Simulation summary

With SCAN+rVV10, we obtain for trigonal calcium ruthenium nickel oxide (CaRuNiO6) (P312, #149) a theoretical band gap Eg of 0.00 eV.
With optB88-vdW, we obtain for ScTi2B4 (Immm) a theoretical band gap Eg of 0.00 eV.